compound, case, functional, remark, result
amorphous indium-gallium oxide (1:5 In:Ga), "In atom (with a share of the trapped electrons; neighbours O at 2.12, 2.17, 2.17 and 2.21 Å; nearest metal In at 2.84 Å; 3.59 Å from the defect) at interstitial H (charge -1; as a hydroxyl; nearest metals Ga at 2.6 Å, Ga at 2.6 Å, In at 2.8 Å, Ga at 3.1 Å and Ga at 3.1 Å)", HSE06 on r2SCAN geometries, "such values missed their lab check, which had only other elements; a learned potential made the glass; metals trap two of the electrons, and in HSE06 such forms are almost never as stable as charge +1", ¹¹⁵In NMR quadrupolar coupling parameter C_Q 237 MHz; EFG tensor asymmetry 0.47
InGaZnO4 in a low-density amorphous state at 5.53 g/cm³, "In atom (bonded to 6 O; 2.85 Å from the defect) at interstitial H (charge -1; as a hydroxyl; nearest metals Ga at 2.4 Å, Ga at 2.5 Å, Zn at 2.5 Å, Zn at 2.7 Å and In at 2.9 Å)", LAK on r2SCAN geometries, "such values missed their lab check, which had only other elements; a learned potential made the glass; metals trap two of the electrons, and in HSE06 such forms are almost never as stable as charge +1; includes a lasting rearrangement of the glass", ¹¹⁵In NMR quadrupolar coupling parameter C_Q -159 MHz